| compound | symmetry | system | method | remark | defect formation enthalpy ΔHf [eV] |
|---|---|---|---|---|---|
| Pt6PdNi8 | C2/m | neutral Ni vacancy (site 1 of 3), 30-atom cell, from the pure elements | PET-OMat-S (machine-learned potential) | - | 1.25 |
| intermetallic MgLa12In3 | No. 123 | neutral La vacancy (site 4 of 5), 32-atom supercell, referenced to the pure elements | mBEEF | doubtful: it includes the strain energy of another functional's geometry | 1.30 |
| yttrium scandium aluminum nitride Y2ScAlN4 | No. 82 | neutral Sc antisite on the Al site, 40-atom supercell, referenced to the pure elements | OFR2 | doubtful: it includes the strain energy of another functional's geometry | -1.15 |
| chromium silver sulfide CrAg3S4 | No. 121 | neutral Cr vacancy, 32-atom supercell, referenced to the pure elements | MACE-MPA-0 (machine-learned potential) | - | 4.52 |
| yttrium palladium gold boride YPd3AuB | No. 162 | neutral B self-interstitial, 36-atom supercell, referenced to the pure elements | HSE06 | doubtful: it includes the strain energy of another functional's geometry | 1.90 |
| RbNaIrF6 | P312 | neutral Li interstitial, 27-atom cell, from the pure elements | r²SCAN+D3(BJ) | - | -3.52 |
| intermetallic RuCu2Al3 | No. 123 | neutral Al vacancy (8-fold site), 24-atom supercell, referenced to the pure elements | PBEsol | - | 1.51 |
| calcium titanium iridium oxide CaTi2IrO8 | No. 65 | neutral O self-interstitial, 24-atom supercell, referenced to the pure elements | PBEsol | - | 1.00 |
| Zn3HgSSe3 | No. 1 | neutral Se self-interstitial, 32-atom supercell, referenced to the pure elements | HSE06 | - | 1.99 |
| intermetallic Sr5InAl8 | No. 166 | neutral In antisite on the Sr site (18-fold site), 28-atom supercell, referenced to the pure elements | r²SCAN+D3(BJ) | - | 1.39 |
| intermetallic V3Mn2Co | No. 123 | neutral Mn vacancy, 24-atom supercell, referenced to the pure elements | r2SCAN | doubtful | 2.61 |
| Na2AgCl3 | I4/mmm | neutral O interstitial, 30-atom cell, from the pure elements | LDA | doubtful: it includes the strain energy of another functional's geometry | 0.69 |
| TaNbWSi6 | Fmm2 | neutral Si vacancy (next to 3 Nb, 5 Si, 1 Ta and 1 W), 27-atom cell, from the pure elements | PBEsol | - | 3.44 |
| Zn7S6Te | No. 160 | neutral Te antisite on the Zn site (site 2 of 7), 42-atom supercell, referenced to the pure elements | PBEsol | - | 3.67 |
| intermetallic La5Ga2Sn | No. 140 | neutral La vacancy (14-fold site), 32-atom supercell, referenced to the pure elements | r2SCAN | - | 1.57 |
| Ga2AlPSb2 | I-4m2 | neutral Ga-on-Sb antisite, 30-atom cell, from the pure elements | PET-OMat-S (machine-learned potential) | - | 1.36 |
| LiH3O2 | No. 12 | neutral H vacancy (site 2 of 2), 48-atom supercell, referenced to the pure elements | r²SCAN+D3(BJ) | - | 3.11 |
| VMoS3Se | No. 25 | neutral vanadium vacancy (next to 2 S and 4 Se), 24-atom supercell, referenced to the pure elements | r²SCAN+D3(BJ) | - | 5.25 |
| titanium niobium germanide TiNb2Ge6 | No. 21 | neutral Nb vacancy, 36-atom supercell, referenced to the pure elements | SCAN | doubtful: it includes the strain energy of another functional's geometry | 3.27 |
| Pt4S4Se3Te | No. 6 | neutral Pt vacancy (site 3 of 4), 24-atom supercell, referenced to the pure elements | MACE-MPA-0 (machine-learned potential) | doubtful: it includes the strain energy of another functional's geometry | 2.40 |
| magnesium scandium selenide MgSc5Se6 | No. 12 | neutral Se self-interstitial, 36-atom supercell, referenced to the pure elements | PBEsol | - | 2.29 |
| magnesium lead tin telluride MgPb3Sn2Te6 | No. 2 | neutral Sn antisite on the Te site (next to 2 Mg, 3 Pb and 1 Sn), 36-atom supercell, referenced to the pure elements | PET-OMat-S (machine-learned potential) | - | 1.85 |
| Ti5Al2C2N | R-3m | neutral N vacancy, 40-atom cell, from the pure elements | r2SCAN | - | 4.95 |
| W2TaS4Se2 | No. 8 | neutral Se vacancy (next to 1 Ta and 2 W), 27-atom supercell, referenced to the pure elements | BEEF-vdW | doubtful: it includes the strain energy of another functional's geometry | 2.51 |
| PdBa4SeI2 | No. 10 | neutral Ba vacancy (next to 3 I, 1 Pd and 2 Se), 32-atom supercell, referenced to the pure elements | r²SCAN+SOC | doubtful: it includes the strain energy of another functional's geometry | 1.00 |
| Ca2Pt3PdAl4 | P-4m2 | neutral Pt vacancy (4-fold site), 40-atom cell, from the pure elements | AM05 | doubtful: it includes the strain energy of another functional's geometry | 2.19 |
| FeCo7 | Fm-3m | neutral Fe vacancy, 32-atom cell, Fe-rich | r2SCAN | - | 2.04 |
| hafnium nickel germanide HfNi3Ge2 | No. 194 | neutral Ge antisite on the Ni site (11-fold site), 36-atom supercell, referenced to the pure elements | HSE06 | doubtful: it includes the strain energy of another functional's geometry | 1.45 |
| NaAuO2 | P21/m | neutral Au interstitial, 32-atom cell, from the pure elements | SCAN | doubtful: it includes the strain energy of another functional's geometry | 2.71 |
| Ge2HfTiO6 | No. 160 | neutral O vacancy (site 1 of 2), 40-atom supercell, referenced to the pure elements | LAK | doubtful: it includes the strain energy of another functional's geometry | 5.70 |
| BaPtGa3 | I4mm | neutral Ga-on-Pt antisite, 25-atom cell, from the pure elements | PBEsol | - | 0.83 |
| BaAgInP2 | C2/m | neutral P vacancy (3-fold site), 30-atom cell, from the pure elements | MACE-MPA-0+D3(BJ) (machine-learned potential) | - | 1.32 |